{"compound": "MgZn₂S₃", "space_group": "No. 156", "method": "rSCAN", "CBM effective mass [m_0]": 0.21}